First-principles data

- InOF in Fddd: SevenNet-0+D3(BJ) (machine-learned potential) E_f -2.07 eV/atom
- PtAsCu6 in Fm-3m: vdW-DF-cx E_f -0.02 eV/atom
- Hf3SnO8 in Amm2: PBE E_f -3.00 eV/atom
- ScNbMnCo in P4mm: PBEsol E_f -0.18 eV/atom